Simulation summary

| formula | space group | case | theory | remark | result |
|---|---|---|---|---|---|
| beta-silver gallium oxide | - | - | a photodiode's simulation (drift-diffusion, with HSE06's gap and AMSET on r2SCAN's bands) | - | photodiode bandwidth 4.79 GHz; bandwidth-efficiency product 4.79 GHz; saturation current density 179.6 A/cm²; quantum efficiency at 355 nm 100 % |
| triclinic O5 S1 Te1 | P-1, no. 2 | - | a photodiode's simulation (drift-diffusion, with HSE06's gap and AMSET on r2SCAN's bands) | - | photodiode bandwidth 0.09 GHz; bandwidth-efficiency product 0.09 GHz; saturation current density 15.8 A/cm²; quantum efficiency at 248 nm 100 % |
| Ba3Sr3Sb2N2 | P63/mmc | - | a photodiode's simulation (drift-diffusion, with HSE06's gap and carriers and r2SCAN+rVV10's spectrum) | for evenly absorbed light, since the calculation absorbs none | photodiode bandwidth 3.64 GHz; saturation current density 1414.9 A/cm² |
| orthorhombic N6 Sr7 Ti1 | Pbcn, no. 60 | - | a photodiode's simulation (drift-diffusion, with HSE06's gap and AMSET on r2SCAN's bands) | - | photodiode bandwidth 2.00 GHz; bandwidth-efficiency product 2.00 GHz; saturation current density 229.6 A/cm²; quantum efficiency at 355 nm 100 % |
| orthorhombic N3 V1 Zn2 | Cmc2_1, no. 36 | - | a photodiode's simulation (drift-diffusion, with HSE06's gap and AMSET on r2SCAN's bands) | - | photodiode bandwidth 23.91 GHz; bandwidth-efficiency product 21.17 GHz; saturation current density 8139.2 A/cm²; quantum efficiency at 405 nm 89 % |
| Cs2Se3 | Cmc21 | wavelength: 670, thickness: 2000, diameter: 20, bias: 3, gap: HSE06, bands: semilocal, shift: 0.5 | a photodiode's simulation (drift-diffusion from r2SCAN+rVV10 and HSE06, with an input set by hand) | for evenly absorbed light, since the calculation absorbs none | photodiode bandwidth 0.07 GHz; saturation current density 7.1 A/cm² |
| orthorhombic ZnGeN2 | Pna21 | wavelength: 355, thickness: 2000, diameter: 50, bias: 3, gap: HSE06, bands: semilocal, shift: 0.12 | a photodiode's simulation (drift-diffusion from r2SCAN and HSE06, with an input set by hand) | with an input set by hand | photodiode bandwidth 14.90 GHz; quantum efficiency at 355 nm 98 %; bandwidth-efficiency product 14.58 GHz; saturation current density 1532.5 A/cm² |
| hexagonal O6 Rb8 Sn1 | P6_3cm, no. 185 | - | a photodiode's simulation (drift-diffusion, with HSE06's gap and AMSET on r2SCAN's bands) | - | photodiode bandwidth 1.14 GHz; bandwidth-efficiency product 1.14 GHz; saturation current density 43.6 A/cm²; quantum efficiency at 193 nm 100 % |
| tetragonal Al1 Cu1 Hg2 S4 | I-4, no. 82 | wavelength: 940, thickness: 600, diameter: 5, bias: 1.2, gap: HSE06, bands: hse06, shift: -0.11 | a photodiode's simulation (drift-diffusion from r2SCAN and HSE06, with an input set by hand) | with an input set by hand | photodiode bandwidth 5.62 GHz; quantum efficiency at 940 nm 71 %; bandwidth-efficiency product 4.00 GHz; saturation current density 2952.9 A/cm² |
| monoclinic Cu2SiS3 | - | - | a photodiode's simulation (drift-diffusion, with HSE06's gap and AMSET on r2SCAN's bands) | for evenly absorbed light, since the calculation absorbs none | photodiode bandwidth 18.11 GHz; saturation current density 4882.5 A/cm² |
| chalcopyrite CuBSe2 | I-42d | - | a photodiode's simulation (drift-diffusion, with HSE06's gap and AMSET on r2SCAN's bands) | - | photodiode bandwidth 41.38 GHz; bandwidth-efficiency product 0.101 GHz; saturation current density 11484.1 A/cm²; quantum efficiency at 470 nm 0.00 % |
| hexagonal Ge1 Li8 O6 | P6_3cm, no. 185 | - | a photodiode's simulation (drift-diffusion, with HSE06's gap and AMSET on r2SCAN's bands) | - | photodiode bandwidth 4.96 GHz; bandwidth-efficiency product 4.96 GHz; saturation current density 321.9 A/cm²; quantum efficiency at 193 nm 100 % |
| Ba2Ag2Se3 | C2/m | wavelength: 850, thickness: 1500, diameter: 30, bias: 3, gap: HSE06, bands: hse06 | a photodiode's simulation (drift-diffusion, with HSE06's gap and carriers and r2SCAN+rVV10's spectrum) | for evenly absorbed light, since the calculation absorbs none | photodiode bandwidth 1.767 GHz; saturation current density 547.2 A/cm² |
| orthorhombic Ir2S3 (iridium(III) sulfide) | Pbcn, no. 60 | wavelength: 940, thickness: 600, diameter: 5, bias: 1.2, gap: G0W0, bands: hse06 | a photodiode's simulation (drift-diffusion, with G0W0's gap, HSE06's carriers and r2SCAN+rVV10's spectrum) | for evenly absorbed light, since the calculation absorbs none | photodiode bandwidth 37.05 GHz; saturation current density 23280.1 A/cm² |
| trigonal Ge4 O9 Sr1 | P321, no. 150 | - | a photodiode's simulation (drift-diffusion, with HSE06's gap and AMSET on r2SCAN's bands) | - | photodiode bandwidth 2.24 GHz; bandwidth-efficiency product 2.24 GHz; saturation current density 221.4 A/cm²; quantum efficiency at 193 nm 100 % |
| 2H-tungsten ditelluride | P6_3/mmc, no. 194 | - | a photodiode's simulation (drift-diffusion, with HSE06's gap and carriers and r2SCAN+rVV10's spectrum) | - | photodiode bandwidth 26.38 GHz; bandwidth-efficiency product 26.37 GHz; saturation current density 1981.0 A/cm²; quantum efficiency at 850 nm 100 % |
| tetragonal BaTe3 (barium tritelluride) | P-42_1m, no. 113 | wavelength: 980, thickness: 1500, diameter: 20, bias: 2, gap: HSE06, bands: hse06, hole mobility: 40 | a photodiode's simulation (drift-diffusion from r2SCAN+rVV10 and HSE06, with an input set by hand) | with an input set by hand; for evenly absorbed light, since the calculation absorbs none | photodiode bandwidth 2.08 GHz; saturation current density 683.6 A/cm² |
| zincospiroffite (Zn2Te3O8) | - | - | a photodiode's simulation (drift-diffusion, with HSE06's gap and AMSET on r2SCAN's bands) | - | photodiode bandwidth 0.88 GHz; bandwidth-efficiency product 0.88 GHz; saturation current density 147.3 A/cm²; quantum efficiency at 248 nm 100 % |
| hexagonal Na6 O4 Zn1 | P6_3mc, no. 186 | - | a photodiode's simulation (drift-diffusion, with HSE06's gap and AMSET on r2SCAN's bands) | - | photodiode bandwidth 4.52 GHz; bandwidth-efficiency product 4.52 GHz; saturation current density 242.3 A/cm²; quantum efficiency at 193 nm 100 % |
| ZrSe3 | P21/m | - | a photodiode's simulation (drift-diffusion, with HSE06's gap and carriers and r2SCAN+rVV10's spectrum) | for evenly absorbed light, since the calculation absorbs none | photodiode bandwidth 20.18 GHz; saturation current density 6833.3 A/cm² |
| hexagonal Bi1 Ca3 N1 | P6_3/mmc, no. 194 | - | a photodiode's simulation (drift-diffusion, with HSE06's gap and carriers and r2SCAN+rVV10's spectrum) | - | photodiode bandwidth 18.58 GHz; bandwidth-efficiency product 18.51 GHz; saturation current density 2381.4 A/cm²; quantum efficiency at 980 nm 100 % |
| alpha-cadmium diphosphide | - | - | a photodiode's simulation (drift-diffusion, with HSE06's gap and carriers and r2SCAN+rVV10's spectrum) | for evenly absorbed light, since the calculation absorbs none | photodiode bandwidth 25.55 GHz; saturation current density 11957.9 A/cm² |
| beta-hafnium molybdate | - | - | a photodiode's simulation (drift-diffusion, with HSE06's gap and AMSET on r2SCAN's bands) | - | photodiode bandwidth 0.94 GHz; bandwidth-efficiency product 0.94 GHz; saturation current density 101.3 A/cm²; quantum efficiency at 248 nm 100 % |
| stannite Cu2ZnSiTe4 | I-42m, no. 121 | wavelength: 980, thickness: 1500, diameter: 30, bias: 3, gap: G0W0, bands: hse06 | a photodiode's simulation (drift-diffusion, with G0W0's gap, HSE06's carriers and r2SCAN's spectrum) | - | photodiode bandwidth 18.06 GHz; quantum efficiency at 980 nm 100 %; bandwidth-efficiency product 18.00 GHz; saturation current density 1550.7 A/cm² |